[r2SCAN] ZrRhCu (Cmcm, orthorhombic): formation energy = -0.58 eV per atom
[HSE06] SrGa2Te2Se2 (Cccm): formation energy = -1.03 eV per atom